Calculated properties

## BaPtSe in P6$_3$/mmc
PBEsol results
lowest ω$_{opt}$(Γ) (< 0 if imaginary): 49.75 cm^-1

## Ta$_3$Rh in Fm$\bar{3}$m
rSCAN results
volume per atom: 17 Å³/atom

## MgAg2SnSe4 in I-42m, +1% biaxial strain in the (100) plane
rMS-RPBEl results
calculated energy gap: 0.2 eV

## GaAlN$_2$ in P4/nmm, at 5 GPa
r2SCAN results
ΔV/V$_0$: -1.830 %

## Ag$_2$Ge$_2$Si$_2$As$_5$P in P1
SevenNet-0 (machine-learned potential) results
remark: doubtful: it relaxed to a cell whose proportions differ from the given one's by over 8%
bulk modulus B$_0$: 57 GPa

## TaN in I4$_1$md, +2.4% biaxial strain in the (001) plane
SevenNet-l3i5 (machine-learned potential) results
strain-induced change in total energy: 27.72 meV per atom
direction-averaged in-plane stress σ$_{ip}$ (positive for tension): 16.37 GPa

## InAl4P3As2 in I-4m2
r2SCAN+SOC results
ΔH$_f$: -0.6 eV/atom

## Au$_2$AgZn in P4/mmm, at 12 GPa
HISS results
volume per atom: 15 Å³/atom

## MgIn$_2$GeN$_4$ in I$\bar{4}$2m, -1% biaxial strain in the (100) plane
RS-DDH results
calculated energy gap: 2.1 eV

## TiVC in P2$_1$/m
HSE06 results
calculated energy gap: 0.0 eV

## Cu$_3$Sn$_4$ in C2/m, +2.25% shear strain between [100] and [010]
PBEsol results
lowest ω$_{opt}$(Γ) (< 0 if imaginary): 67.44 cm^-1

## Ge$_2$Sn$_4$Se$_5$Te in P3m1
WC results
calculated energy gap: 0.3 eV

## Zn$_6$S$_5$Se in R3m
PBEsol results
ΔH$_f$: -0.8 eV/atom

## Sr3Zn3BiAs2H3 in R3, at 10 GPa
r2SCAN results
volume per atom: 17 Å³/atom

## C54 TiSi$_2$, +2% biaxial strain in the (010) plane, other dimensions held
HSE06 results
average DOS within approximately ±0.2 eV of the Fermi level: 0.296 states/eV per atom

## Pb2CdSnSe4 in R3m, -1.6% uniaxial strain along [0001]
HSE06 results
calculated min. direct gap: 0.611 eV
strain-induced change in total energy: 1.142 meV per atom
σ$_{uniaxial}$ (tensile > 0): -0.822 GPa